First-principles data

Calculations on V3Fe2Li3O8 (space group No. 12) with r2SCAN+U (remark: the magnetic order is undecided) yield a highest magnetic moment on any atom of 3.45 μB, a magnetization of 0.47 T and an energy of the lowest non-ferromagnetic order relative to the ferromagnetic state of -45 meV per magnetic atom.

Calculations on ZnAuTa (space group No. 216) with r2SCAN yield an E_form of 0.40 eV per atom.

With r2SCAN, we obtain for Ni2Ti (space group No. 139) a theoretical density of 7.52 g/cm³, an energy of cohesion of 5.04 eV per atom and a density of states at the Fermi level of 0.78 per eV per atom.

Calculations on double perovskite Cs2NaFeCl6 (space group Fm-3m) with r2SCAN+rVV10 yield a decomposition energy per Cl2 released of 3.32 eV per molecule and a weight fraction released as Cl2 in the first step of 6.4 %.

Calculations on HgPtC2N2 (space group No. 4) with r2SCAN+rVV10 yield a theoretical density of 5.99 g/cm³, a decomposition energy (negative if stable) of 388 meV/atom and an energy of cohesion of 4.97 eV per atom.

With r2SCAN, we obtain for SrPb3 (space group Pm-3m) an E_form of -0.45 eV per atom.

With HSE06, we obtain for diboron triselenide (space group No. 62) a computed min. direct gap of 2.77 eV.

Calculations on TiCu2S2 (space group No. 164) with r2SCAN+rVV10 yield a highest magnetic moment on any atom of 1.39 μB and a magnetization of 0.00 T.